Na4HgP2 (R-3m), interstitial Hg | r2SCAN+rVV10 with HSE06 band edges | transition level above valence band (+2/0) 0.22 eV | transition level below conduction band (+2/0) 1.37 eV
orthorhombic Ca4As3 (Pbam, no. 55), tin substituting for arsenic, crystallographic site 4f, (x, y, z) = (0, 0.5, 0.12) | r2SCAN+rVV10 with HSE06 band edges (remark: further charges may be stable) | transition level above valence band (0/-1) 0.22 eV | transition level below conduction band (0/-1) 0.91 eV